Computed values

At the r²SCAN+rVV10 level, the band of the umbrella of CH3 bonded to Si (2 modes per cell) at the reacting site after the step O-H* + SiMe3(OMe) → O-SiMe2(OMe)* + CH4 on OH-terminated α-cristobalite SiO2(101) with 4.9 single Si-OH groups per nm² (1.6 nm² cell) (remark: not checked against measurements; the product may have lower forms) shows an IR intensity per cell with the field normal to the surface of 44 km/mol.